We ran r2SCAN0 on low-cristobalite aluminium phosphate (C2221) and found that its theoretical direct band gap is 8.61 eV, its crystallographic density Dx is 2.27 g/cm^3 and its energy above the lowest-energy combination of other phases is 5 meV atom⁻¹. Experiment gives AlPO4 (C2221) a density of 2.28 g/cm³ (orthorhombic (pseudotetragonal), calculated from X-ray cell).
When BGd3Hg (Pm-3m) is calculated with r²SCAN, the maximum local magnetic moment is 7.06 μB, the volume magnetization μ0M is 2.07 T, the absolute DOS spin polarization at EF is 63 % and the energy change from FM to the most stable non-FM ordering is 34 meV per magnetic atom.
When GePbSeTe (R3m) is calculated with PBE, the mean atomic volume is 29.4 Å³ per atom.
When CuNCl (C2/m) is calculated with r2SCAN+D3, the mean atomic volume is 18.4 Å³ per atom.
We ran HSE06 on SbScTe3 (R3m) and found that its theoretical direct band gap is 1.05 eV.
When NiO8ScV2 (P-1) is calculated with r2SCAN+U, the mean atomic volume is 12.1 Å³ per atom.
We ran r²SCAN on MgSO3·5H2O (P1) and found that its crystallographic density Dx is 1.86 g/cm^3, its energy above the lowest-energy combination of other phases is 32 meV atom⁻¹ and its E_coh is 3.83 eV atom⁻¹.
When potassium tetrafluoroferrate(III) (Cmcm) is calculated with PBE, the maximum local magnetic moment is 3.79 μB, the volume magnetization μ0M is 0.00 T and the energy change from FM to the most stable non-FM ordering is -176 meV per magnetic atom.
When Zn2Cr3O8 (R-3m) is calculated with r2SCAN+U, the crystallographic density Dx is 4.99 g/cm^3 and the energy above the lowest-energy combination of other phases is 95 meV atom⁻¹.
We ran r²SCAN on AcCaO6V2 (Pmn21) and found that its mean atomic volume is 11.7 Å³ per atom.
We ran HSE06 on cubic lithium bismuthide and found that its magnetic moment per atom is 0.00 μB per atom.
We ran r²SCAN on AlNaS4Si (I-4) and found that its mean atomic volume is 23.6 Å³ per atom.